Computed values

1. Zn3Ga (space group #221): derived from the RPA on formation and cohesion (on r2SCAN's orbitals) energy of formation of the compound per atom of zinc at the RPA level 0.05 eV